DFT results

Within r²SCAN, a CoRh₄(001) slab (No. 12) (t_film = 11.2 Å) (remark: doubtful) is found to have a vacuum work function of 4.91 eV. Pb substituting for Pt in Pt2B (P63/mmc) (1 in 16) was studied in LAK, where its N(E) within ~0.4 eV of E_F equals 0.364 states/eV per atom. An ultrathin sheet of Sn₂CaS₅ (No. 59) (number of layers: 1) was studied in N12, where its E_vac − E_CBM equals 4.72 eV. a CdSnSe₂(110) slab (No. 123) (t_film = 5.8 Å) was studied in GGA-PBEsol (remark: doubtful), where its vacuum work function equals 4.27 eV.